LiH2N (C2/c, monoclinic), atomically thin sheet, 2L by HSE06+D3 -> electron effective mass 0.67 m₀
BeZnMg6S8 (Amm2, orthorhombic) by hybrid DFT (HSE06) -> electron effective mass 0.26 m₀
SrCO3 (Ama2, orthorhombic) by DFT (PBEsol) -> electron effective mass 0.74 m₀
AsSBr (P21/m, monoclinic) by rVV10 -> electron effective mass 0.26 m₀